DFT results

Formula & Space group & Functional & Result \\
\hline
AlCuMg14 & P-6m2, #187 & DFT-r2SCAN & Cu 3d contribution to N(E_F) in states per eV per Cu atom 0.055; Al 3p contribution to N(E_F) in states per eV per Al atom 0.41 \\
PtRh2Sc4 & R-3m, #166 & DFT-r2SCAN & shortest Sc–Rh bond length 2.73 Å; shortest Sc–Pt bond length 2.81 Å \\
SnCa6O8 & Fm-3m, #225 & r²SCAN shifted to the HSE06 gap & direct absorption edge (α = 10 μm⁻¹) 6.17 eV; coefficient of direct absorption for 589 nm light 0.00 per μm; ideal solar cell efficiency for a 0.5 μm thick absorber with direct absorption only 0.0 % \\
La3Zn9Ga2 & Immm & DFT-r2SCAN & ρλ product along the least favorable axis 25.5 ×10⁻¹⁶ Ω m² \\
NpInTl2Br8 & P2/m, #10 & r²SCAN+U & magnitude of m_s(Np) with SOC 3.65 Bohr magnetons; total spin magnetic moment with spin-orbit coupling 3.89 μB per formula unit \\
Fe10OF19 & Amm2 & r²SCAN+U & mean atoms-in-molecules (AIM) basin volume for Fe 9.5 Å³; mean atoms-in-molecules (AIM) basin volume for O 14.1 Å³; mean atoms-in-molecules (AIM) basin volume for F 13.3 Å³ \\
CsNpS3 & Pm-3m & r²SCAN+rVV10 & shortest Np–S bond length 2.60 Å; shortest Cs–S bond length 3.68 Å \\
C2H6AlF4N5 & Fdd2, #43 & r²SCAN+rVV10 & electron effective mass along [100] 3.5 m_0; electron effective mass along c 23 m_0 \\
Mo2C & Pbcn & DFT-r2SCAN & real part ε_1 of the complex permittivity for 633 nm light 3.3; imaginary permittivity ε″ at 633 nm 24 \\
FeAcTeO6 & P-31c, #163 & r²SCAN+U & m_n* parallel to the (001) plane 4.6 m_0 \\
InPt2RhBa8 & P2/m, #10 & DFT-r2SCAN & mean atoms-in-molecules (AIM) basin volume for Ba 41.8 Å³; mean atoms-in-molecules (AIM) basin volume for Rh 46.5 Å³; mean atoms-in-molecules (AIM) basin volume for Pt 50.2 Å³; mean atoms-in-molecules (AIM) basin volume for In 76.5 Å³ \\
Na2CoC2O6 & P-1, #2 & r²SCAN+U & average net Bader charge per Na atom 0.89 e; average net Bader charge per Co atom 1.50 e; average net Bader charge per C atom 2.36 e; average net Bader charge per O atom -1.33 e \\